Calculated properties

We ran r2SCAN with semicore states on an O atom (bonded to 1 In and 3 Ga at 1.86 to 2.20 Å) in amorphous InGaZnO4 (cooled at 270 K/ps) (defect-free, quenched sample 2) (remark: such values missed their lab check; a learned potential made the glass) and found that its C_Q(¹⁷O) is 2.56 MHz.